Simulation summary

Calculations on a Ga_i[0] center in tetragonal Ga3NP2 in No. 119 (30-atom cell) with DFT (r2SCAN) yield a largest spin moment on one atom of 0.126 μB.

With hybrid DFT (HSE06), we obtain for the (111) cubic Co6BSn2 surface in No. 225 (8.6 Å film) a largest spin moment on one atom of 1.944 μB.

With SCAN+rVV10, we obtain for the (110) surface of Tl2ReCl2Br4 in C2/m (11.5 Å film) (remark: not the ground state) a largest spin moment on one atom of 2.395 μB.

Calculations on the (10-10) rhombohedral K2AgNiBr6 surface in No. 148 (6.3 Å film) with DFT (PBEsol) yield a largest spin moment on one atom of 1.451 μB.